| formula | space group | case | theory | result | observed |
|---|---|---|---|---|---|
| Ti₂V₂AlN₃ | No. 186 | under 12 GPa pressure | GGA-PBE | cell parameter a 2.911 Å; length of lattice vector c 22.53 Å; mass per unit volume 5.356 g/cm3; mean nearest-neighbor separation 2.103 Å; minimum distance from Ti to its nearest neighbors 2.002 Å; first-shell Ti bond distance (max.) 2.099 Å | - |
| LiCo₂OF₃ | No. 160 | - | PBE+U | cell parameter a 6.022 Å; length of lattice vector c 15.12 Å | - |
| B₂NP | No. 156 | - | GGA-PBEsol | cell parameter a 2.875 Å; length of lattice vector c 4.853 Å; mass per unit volume 3.183 g/cm3; mean nearest-neighbor separation 1.689 Å | - |
| H₂TaNbSe₆ | No. 225 | under 4 GPa pressure | r2SCAN meta-GGA | cell parameter a 9.818 Å; mass per unit volume 5.262 g/cm3; mean nearest-neighbor separation 2.655 Å; average of the 12 shortest interatomic distances from the H site 3.471 Å | - |
| GeBiSbSe₄ | No. 160 | - | PBE+D3(BJ) | cell parameter a 3.854 Å; length of lattice vector c 39.54 Å; mass per unit volume 7.045 g/cm3; mean nearest-neighbor separation 2.767 Å | - |
| ZrRuGe₂Si₂ | No. 5 | - | GGA-PBEsol | cell parameter a 4.821 Å; b 8.370 Å; length of lattice vector c 5.082 Å; mass per unit volume 7.226 g/cm3; mean nearest-neighbor separation 2.630 Å; β angle of the conventional unit cell 118.1 degrees | - |
| CrSb₂ (chromium diantimonide) | No. 58 | - | GGA-PBEsol | cell parameter a 6.022 Å; b 6.763 Å; length of lattice vector c 3.149 Å; mass per unit volume 7.653 g/cm3; mean nearest-neighbor separation 2.653 Å | a = 6.02 Å (γ oP6, on the paper's own axes), density 7.24 g/cm³ (loellingite) |
| HfZr2Ti2N5 | R-3m | +1% uniaxial strain along [0001] | GGA-PBEsol | cell parameter a 3.110 Å; length of lattice vector c 38.58 Å; mass per unit volume 8.120 g/cm3; mean nearest-neighbor separation 2.187 Å; minimum distance from N to its nearest neighbors 2.141 Å; first-shell N bond distance (max.) 2.283 Å | - |